Calculated properties

Hf5IrGa2 in Fmmm
functional: hybrid DFT (HSE06)
density of states within about 0.4 eV of the Fermi energy: 0.798 states/eV per atom

Cd4Zn4SeO7 in Cm, middle impurity pair
functional: hybrid DFT (HSE06)
theoretical maximum bandgap in the neighbourhood of the Fermi energy: 0.221 eV
theoretical energy separation between the highest filled and lowest empty states: 0.221 eV

Zr2Ni3Sn2 in R3m, (11-20) facet, 4.3 Å slab
functional: DFT (r2SCAN)
theoretical band gap: 0.00 eV

Pd6AuSb2 in C2/m
functional: DFT (PBEsol)
mean atomic volume: 16.2 Å³/atom